First-principles data

crystal & symmetry & case & theory & remark & result \\
\hline
UCr4C4 & I4/m, no. 87 & - & mBEEF & - & density of states within about 0.2 eV of the Fermi energy 0.956 states/eV per atom \\
InAl5Sb6 & Pm, no. 6 & +1% biaxial strain parallel to (001), zero out-of-plane strain & GGA-PBEsol & - & computed band-gap energy 0.90 eV \\
NaNCO & R3m & at 12 GPa & HSE06@PBE & - & computed minimum direct energy gap 6.364 eV \\
Zr8Fe2InGa5 & I4/mmm, no. 139 & - & PET-OMat-S (machine-learned potential) & doubtful: it relaxed to a cell whose proportions differ from the given one's by over 8% & E_form -0.38 eV per atom \\
Sr3NiN2O & P4/mmm, no. 123 & - & SevenNet-l3i5 (machine-learned potential) & not the ground state & volume per atom 18.5 Å^3/atom \\
Be3Hg3SeTe5 & P3m1, no. 156 & uniaxial strain ε = +1% along [0001] & GGA-PBEsol & - & strain-induced change in total energy 0.793 meV atom⁻¹; uniaxial stress (tension positive) 0.946 GPa \\
Pt3AlNi4 & Pmm2, no. 25 & - & GGA-PBEsol & - & K0 229 GPa \\
RbGaHf2O6 & P4/mmm, no. 123 & under biaxial strain of +1.5% in the (110) plane & r²SCAN & - & electron band mass 0.48 m_e \\